When ordered ScIn₀.₅Ga₀.₅O₃ (R32, #155) (ordering with R32 symmetry, 100% of pairs unlike) is calculated with SevenNet-0 (machine-learned potential), the bulk modulus B is 171 GPa.